A surface Co atom (bonded to 9 Co, and to Ga of the adsorbate; level with the adsorbate-free surface's top heavy atom; one of 2 alike) beside intact adsorbed GaMe3 on pristine cobalt (0001) substrate (surface coverage 1.19 nm⁻²) was studied in r²SCAN ΔSCF on r²SCAN+rVV10 geometries (remark: its lab check passed, but had no case like this; its calibration, in a metal, may not carry over; at best metastable, as a reacted form is lower; about the mean of a spin-split line), where its Co 2p3/2 core-level binding energy relative to EF (calibrated against one experimental peak) equals 778.32 eV.